First-principles data

- PbHgSe2 (R3m): PBEsol+D3 calculated band gap 0.69 eV
- trigonal Al1 Bi1 S3 (#156), two-dimensional (2D) nanosheet, 1-layer: HSEsol calculated band gap 2.22 eV
- trigonal Al1 Ga1 N2 (#156), (11$\bar{2}$0) surface plane, 9.5 Å thick film: HSE06@PBE calculated band gap 3.49 eV
- quartz-type germanium(IV) oxide: optB88-vdW calculated band gap 3.20 eV; vs experiment: band gap = 6.6 eV (hexagonal, quartz type)